Calculated properties

transition-state theory on ωB97M-V//r2SCAN+rVV10 run on H-terminated Si(001)-(2×1) with rebonded SB steps, reaction Si3H8(g) + H* → SiH3* + Si2H6(g) (exchange with a surface group; the molecule's Si atom gives one of its own H atoms to the leaving group, and takes the surface's) at a surface Si atom that is rebonded to a step, lateral cell area of 4.73 nm² (remark: not checked against measurements; a lower path may exist) finished: log10 of the reaction rate per free site in s⁻¹ from the gas at 1 Torr and 400 °C = -9.2, log10 of the reaction rate per free site in s⁻¹ from the gas at 1 Torr and 600 °C = -6.8, log10 of the reaction rate per free site in s⁻¹ from the gas at 1 Torr and 800 °C = -5.2, log10 of the reaction rate per free site in s⁻¹ from the gas at 1 Torr and 1000 °C = -4.1, log10 k (s⁻¹) for barrier crossing from the adsorbed state, 400 °C = -1.7, log10 k (s⁻¹) for barrier crossing from the adsorbed state, 600 °C = 1.6
transition-state theory on RPBE//r2SCAN+rVV10 run on α-cristobalite SiO2(101) with 4.9 Q3 silanols (single Si-OH) per nm², reaction O-HfCl3* + H2O2 → O-HfCl2(OOH)* + HCl (co-reactant's ligand exchange; following O-H* + HfCl4 → O-HfCl3* + HCl; the grafted Hf is bonded to one O and one OH of the surface), lateral cell area of 1.63 nm² (remark: r2SCAN+rVV10 missed its lab check on barriers; the products lie above the transition state) finished: log10 of the reaction rate per free site in s⁻¹ from the gas at 1 Torr and 100 °C = -4.8, log10 of the reaction rate per free site in s⁻¹ from the gas at 1 Torr and 200 °C = -3.8, log10 of the reaction rate per free site in s⁻¹ from the gas at 1 Torr and 300 °C = -3.1, log10 of the reaction rate per free site in s⁻¹ from the gas at 1 Torr and 400 °C = -2.6, log10 k (s⁻¹) for barrier crossing from the adsorbed state, 100 °C = 4.2, log10 k (s⁻¹) for barrier crossing from the adsorbed state, 200 °C = 5.8